First-principles data

compound, space group, functional, result
scottyite (BaCu₂Si₂O₇), -, r2SCAN+U, principal EFG component Vzz at the Ba site -6.63 ×10²¹ V/m²; η of the EFG at Ba 0.08; abs(CQ) for Ba 37.8 MHz; highest pure quadrupole resonance frequency of barium 18.9 MHz; principal EFG component Vzz at the Cu site -8.85 ×10²¹ V/m²; η of the EFG at Cu 0.33
monoclinic Ba₃CrTa₂O₉ (barium chromium tantalum oxide), "C2/m, No. 12", r2SCAN+U, principal EFG component Vzz at the Cr site -4.82 ×10²¹ V/m²; η of the EFG at Cr 0.06; abs(CQ) for Cr 17.5 MHz; highest pure quadrupole resonance frequency of chromium 8.75 MHz; principal EFG component Vzz at the Ta site 3.75 ×10²¹ V/m²; η of the EFG at Ta 0.12
triclinic InPuSn₂Cl₈ (indium plutonium tin chloride), "P-1, No. 2", r2SCAN+U, principal EFG component Vzz at the In site -3.11 ×10²¹ V/m²; η of the EFG at In 0.55; abs(CQ) for In 58.0 MHz; highest pure quadrupole resonance frequency of indium 9.42 MHz; principal EFG component Vzz at the Sn site -15.0 ×10²¹ V/m²; η of the EFG at Sn 0.27
monoclinic Rb(UO₂)₂(C₂O₄)₂(OH)·2H₂O, "P2₁/m, No. 11", r2SCAN+U, principal EFG component Vzz at the Rb site -3.36 ×10²¹ V/m²; η of the EFG at Rb 0.19; abs(CQ) for Rb 10.8 MHz; highest pure quadrupole resonance frequency of rubidium 5.45 MHz; principal EFG component Vzz at the U site 110 ×10²¹ V/m²; η of the EFG at U 0.15
tetragonal intermetallic Mg₂CuAu₉, "P4/mmm, No. 123", r2SCAN, principal EFG component Vzz at the Mg site 0.02 ×10²¹ V/m²
orthorhombic Sc₅As₂S, "Pnma, No. 62", r2SCAN, principal EFG component Vzz at the As site -4.28 ×10²¹ V/m²; η of the EFG at As 0.64; abs(CQ) for As 32.2 MHz; highest pure quadrupole resonance frequency of arsenic 17.2 MHz; principal EFG component Vzz at the S site 2.51 ×10²¹ V/m²; η of the EFG at S 0.50
hexagonal intermetallic LaY₂Ni₆, "P6/mmm, No. 191", r2SCAN, principal EFG component Vzz at the La site -3.41 ×10²¹ V/m²; η of the EFG at La 0.00; abs(CQ) for La 17.0 MHz; highest pure quadrupole resonance frequency of lanthanum 3.64 MHz; principal EFG component Vzz at the Y site -4.91 ×10²¹ V/m²; η of the EFG at Y 0.00
monoclinic Na₄CaP₆O₁₈, "C2/c, No. 15", r2SCAN, principal EFG component Vzz at the Ca site -1.14 ×10²¹ V/m²; η of the EFG at Ca 0.97; abs(CQ) for Ca 1.13 MHz; highest pure quadrupole resonance frequency of calcium 0.217 MHz
hexagonal intermetallic BaRh₃In₂, "P6/mmm, No. 191", r2SCAN, principal EFG component Vzz at the Ba site 5.54 ×10²¹ V/m²; η of the EFG at Ba 0.00; abs(CQ) for Ba 31.6 MHz; highest pure quadrupole resonance frequency of barium 15.8 MHz; principal EFG component Vzz at the Rh site -4.98 ×10²¹ V/m²; η of the EFG at Rh 0.57
SrPdIn2Sn, I4mm, r2SCAN, principal EFG component Vzz at the Sn site -3.48 ×10²¹ V/m²; η of the EFG at Sn 0.00
orthorhombic Sc₂H (scandium hydride), "Pna2₁, No. 33", r2SCAN, principal EFG component Vzz at the H site -0.19 ×10²¹ V/m²; η of the EFG at H 0.13; abs(CQ) for H 0.013 MHz; highest pure quadrupole resonance frequency of hydrogen 0.010 MHz
orthorhombic intermetallic V₂RhPt₅, "Pbam, No. 55", r2SCAN, principal EFG component Vzz at the V site -1.16 ×10²¹ V/m²; η of the EFG at V 0.43; abs(CQ) for V 1.46 MHz; highest pure quadrupole resonance frequency of vanadium 0.306 MHz; principal EFG component Vzz at the Rh site -3.26 ×10²¹ V/m²; η of the EFG at Rh 0.07
Ba2Ni7F18, P-1, r2SCAN+U, principal EFG component Vzz at the Ba site 2.26 ×10²¹ V/m²; η of the EFG at Ba 0.96; abs(CQ) for Ba 12.9 MHz; highest pure quadrupole resonance frequency of barium 7.35 MHz
EuPd2(SO4)4, C2/m, r2SCAN, principal EFG component Vzz at the S site 2.12 ×10²¹ V/m²; η of the EFG at S 0.88; abs(CQ) for S 3.56 MHz; highest pure quadrupole resonance frequency of sulfur 2.00 MHz
trigonal KYZnCl₆ (potassium yttrium zinc chloride), "P-31c, No. 163", r2SCAN+rVV10, principal EFG component Vzz at the Zn site -0.39 ×10²¹ V/m²; η of the EFG at Zn 0.00; abs(CQ) for Zn 1.14 MHz; highest pure quadrupole resonance frequency of zinc 0.342 MHz; principal EFG component Vzz at the Cl site -5.72 ×10²¹ V/m²; η of the EFG at Cl 0.92
Rb2CuTaSe4, Fddd, r2SCAN+rVV10, principal EFG component Vzz at the Se site 9.16 ×10²¹ V/m²; η of the EFG at Se 0.28
tetragonal Ba₂Zn₃Sb₂O₂, "I4/mmm, No. 139", r2SCAN, principal EFG component Vzz at the Ba site 0.85 ×10²¹ V/m²; η of the EFG at Ba 0.00; abs(CQ) for Ba 4.87 MHz; highest pure quadrupole resonance frequency of barium 2.44 MHz; principal EFG component Vzz at the Sb site 5.46 ×10²¹ V/m²; η of the EFG at Sb 0.00
rhombohedral Tl₂BiInCl₆ (thallium bismuth indium chloride), "R3, No. 146", r2SCAN+rVV10, principal EFG component Vzz at the Bi site -4.87 ×10²¹ V/m²; η of the EFG at Bi 0.00; abs(CQ) for Bi 49.7 MHz; highest pure quadrupole resonance frequency of bismuth 8.28 MHz; principal EFG component Vzz at the In site 1.11 ×10²¹ V/m²; η of the EFG at In 0.00
tetragonal intermetallic TiNiIr₂, "P4/mmm, No. 123", r2SCAN, principal EFG component Vzz at the Ti site -1.58 ×10²¹ V/m²; η of the EFG at Ti 0.00; abs(CQ) for Ti 9.45 MHz; highest pure quadrupole resonance frequency of titanium 2.02 MHz; principal EFG component Vzz at the Ni site 1.37 ×10²¹ V/m²; η of the EFG at Ni 0.00
Y4MgRh3O12, P-1, r2SCAN, principal EFG component Vzz at the Mg site 0.58 ×10²¹ V/m²; η of the EFG at Mg 0.25; abs(CQ) for Mg 2.81 MHz; highest pure quadrupole resonance frequency of magnesium 0.832 MHz
monoclinic intermetallic CaY₂Ni₄Al₂, "C2/m, No. 12", r2SCAN, principal EFG component Vzz at the Al site 3.72 ×10²¹ V/m²; η of the EFG at Al 0.22; abs(CQ) for Al 13.2 MHz; highest pure quadrupole resonance frequency of aluminum 3.92 MHz
monoclinic La₂YInO₆ (lanthanum yttrium indium oxide), "P2₁/c, No. 14", r2SCAN, principal EFG component Vzz at the In site 3.51 ×10²¹ V/m²; η of the EFG at In 0.71; abs(CQ) for In 65.5 MHz; highest pure quadrupole resonance frequency of indium 10.5 MHz
CuI3, P-1, r2SCAN+rVV10, principal EFG component Vzz at the Cu site -8.08 ×10²¹ V/m²; η of the EFG at Cu 0.19; abs(CQ) for Cu 43.0 MHz; highest pure quadrupole resonance frequency of copper 21.6 MHz
cubic Zn₃MnS₄ (zinc manganese sulfide), "P-43m, No. 215", r2SCAN, principal EFG component Vzz at the Zn site -0.80 ×10²¹ V/m²; η of the EFG at Zn 0.01; abs(CQ) for Zn 2.36 MHz; highest pure quadrupole resonance frequency of zinc 0.707 MHz; principal EFG component Vzz at the Mn site 0.026 ×10²¹ V/m²; η of the EFG at Mn 0.00
tetragonal Tl₂CdSiS₄, "I-42m, No. 121", r2SCAN+rVV10, principal EFG component Vzz at the Tl site -9.35 ×10²¹ V/m²; η of the EFG at Tl 0.53; principal EFG component Vzz at the Cd site -9.02 ×10²¹ V/m²; η of the EFG at Cd 0.00; principal EFG component Vzz at the Si site -0.39 ×10²¹ V/m²; η of the EFG at Si 0.00
triclinic C₁₄H₁₄ClN, "P-1, No. 2", r2SCAN+rVV10, principal EFG component Vzz at the N site -9.30 ×10²¹ V/m²; η of the EFG at N 0.22; abs(CQ) for N 4.59 MHz; highest pure quadrupole resonance frequency of nitrogen 3.70 MHz; principal EFG component Vzz at the Cl site 34.5 ×10²¹ V/m²; η of the EFG at Cl 0.17
orthorhombic BaSrAs₃ (barium strontium arsenide), "Cmmm, No. 65", r2SCAN+rVV10, principal EFG component Vzz at the Sr site 4.04 ×10²¹ V/m²; η of the EFG at Sr 0.62; abs(CQ) for Sr 29.8 MHz; highest pure quadrupole resonance frequency of strontium 4.81 MHz
orthorhombic intermetallic Ag₂Zn₇, "Cmcm, No. 63", r2SCAN, principal EFG component Vzz at the Ag site 1.11 ×10²¹ V/m²; η of the EFG at Ag 0.86
monoclinic BaPt₅Si₁₂ (barium platinum silicide), "C2/m, No. 12", r2SCAN, principal EFG component Vzz at the Ba site 5.40 ×10²¹ V/m²; η of the EFG at Ba 0.07; abs(CQ) for Ba 30.8 MHz; highest pure quadrupole resonance frequency of barium 15.4 MHz
tetragonal BaIrSnGe (barium iridium tin germanide), "P4/nmm, No. 129", r2SCAN, principal EFG component Vzz at the Ba site -12.1 ×10²¹ V/m²; η of the EFG at Ba 0.00; abs(CQ) for Ba 69.2 MHz; highest pure quadrupole resonance frequency of barium 34.6 MHz; principal EFG component Vzz at the Sn site -12.4 ×10²¹ V/m²; η of the EFG at Sn 0.00
rhombohedral intermetallic La₄PtAg₂In, "R-3m, No. 166", r2SCAN, principal EFG component Vzz at the Ag site 0.43 ×10²¹ V/m²; η of the EFG at Ag 0.00; principal EFG component Vzz at the In site -7.21 ×10²¹ V/m²; η of the EFG at In 0.00; abs(CQ) for In 135 MHz; highest pure quadrupole resonance frequency of indium 22.4 MHz
hexagonal intermetallic LaPtZn, "P-6m2, No. 187", r2SCAN, principal EFG component Vzz at the La site -4.99 ×10²¹ V/m²; η of the EFG at La 0.00; abs(CQ) for La 24.9 MHz; highest pure quadrupole resonance frequency of lanthanum 5.33 MHz; principal EFG component Vzz at the Zn site 9.67 ×10²¹ V/m²; η of the EFG at Zn 0.00